{"formula": "ZrWC2", "sg": "P-6m2", "case": "(11-20) surface, 7.7 Å thick layer", "xc": "PBEsol", "work function φ [eV]": 3.90}
{"formula": "KHg2", "sg": "Imma", "case": "(110) surface, 4.3 Å thick layer", "xc": "PBEsol", "work function φ [eV]": 2.77}
{"formula": "hcp Ru", "sg": "P63/mmc", "case": "(0001) surface, 4.3 Å film", "xc": "PBEsol", "work function φ [eV]": 5.12, "observed": "work function 5.52 eV (single crystal, (0001) face, photoemission)"}
{"formula": "Lu2PBi", "sg": "R-3m", "case": "(11-20) surface, 8.0 Å thick layer", "xc": "PBEsol", "work function φ [eV]": 4.00}